Q: What does DD-RSH-CAM give for phosphorus at an interstitial site in α-quartz silicon(IV) oxide (remark: a lower state may be missing; this method missed its lab check on levels)?
A: The no-phonon line energy for hole trapping by the defect in charge state 0 is 5.58 eV, the lattice reorganization energy λ (h⁺ capture, initial q = 0) is 2.02 eV, the mean phonon energy of the q → q + 1 hole-capture transition with q = 0 is 69 meV, the classical barrier for nonradiative hole capture in charge state 0 is 1.56 eV, the PL band maximum ħω_max for radiative capture of a VBM hole in charge state 0 is 3.56 eV and the emission bandwidth at 300 K for hole capture by a center of charge 0 is 0.94 eV.

Q: What does transition-state theory on ωB97M-V//r2SCAN+rVV10 give for the reaction O-H* + Hf(NMe2)4 → O-Hf(NMe2)3* + HNMe2 (Hf(NMe2)4 = tetrakis(dimethylamido)hafnium) at a full inhibitor layer of methoxytrimethylsilane (bound by SiMe3(OMe) + H* → SiC3H9* + CH4O; 2.5 per nm²) on amorphous HfO2 with 6.7 OH per nm² (1.19 nm² cell, gas at 10 Pa) (remark: not checked against measurements; a surface atom is drawn up, over an unknown barrier; one patch of a glass that a learned potential made; the top may be a constrained point on the way into the layer; with estimated vibrations)?
A: The common logarithm of the net per-site reaction rate in s⁻¹ at 150 °C, competition from other reactions ignored is -13.3, the common logarithm of the net per-site reaction rate in s⁻¹ at 250 °C, competition from other reactions ignored is -11.8 and the common logarithm of the net per-site reaction rate in s⁻¹ at 350 °C, competition from other reactions ignored is -10.8.

Task: estimate the rev-vdW-DF2 result for the surface step CH2C(CH2)CH2O* + O* → CH2C(CH2)CHO* + OH* on the (10-11) face of ruthenium.
Answer: length of the breaking C-H bond in the transition state 1.33 angstrom, r(H···O) of the newly forming bond in the transition structure 1.23 angstrom, magnitude of the imaginary frequency at the transition state in the rigid-slab approximation 1309 cm^-1, net adsorbate charge at the transition state from Bader analysis -1.40 e and zero-point energy contribution to the forward activation barrier -0.17 eV

Q: What does r2SCAN give for an O atom (neighbours Ga at 1.90 Å (which has 4 O), Zn at 1.95 Å (4 O), In at 2.18 Å (5 O), In at 2.36 Å (6 O); 2.63 Å from the defect) at an O vacancy (charge 0; the missing O was bonded to 1 In, 1 Ga and 2 Zn; nearest metals Ga at 1.5 Å, Zn at 1.5 Å, In at 2.2 Å, Zn at 2.5 Å and Zn at 3.6 Å) in a-InGaZnO4 obtained at a quenching rate of 3 K ps⁻¹ (remark: such values missed their lab check; a learned potential made the glass; the sign means little, as η is near 1)?
A: The nuclear quadrupole coupling constant C_Q of ¹⁷O is 2.92 MHz and the quadrupolar asymmetry is 0.85.

Q: What does RPBE//r2SCAN+rVV10 give for the reaction PH2* + H* → PH* + H2(g) (elimination from an adsorbed fragment; the group's H leaves with the other site's H, and its P atom bonds to that site) at the two atoms of one dimer (Si-PH2 and Si-H) on hydrogen-passivated (2×1) reconstruction of the silicon (001) surface, outside the reaction site (cell cross-section 2.36 nm² parallel to the surface) (remark: not checked against measurements)?
A: The ΔE_rxn (separated products) is 0.99 eV, the ΔE_rxn (adsorbed products, before desorption) is 1.03 eV and the desorption energy of the gas-phase product is -0.05 eV.

Q: What does RPBE//rev-vdW-DF2 give for BH2 adsorbed on the Mo(110) surface precovered with 2.9 × 10^14 (CH3)3CN/cm² (1.75 nm² of surface per periodic cell) (remark: the same calculation in rev-vdW-DF2 missed its lab check on clean surfaces; the clean surface's cell may differ in width)?
A: The E_ads − E_ads(clean surface), positive if weaker is 0.33 eV.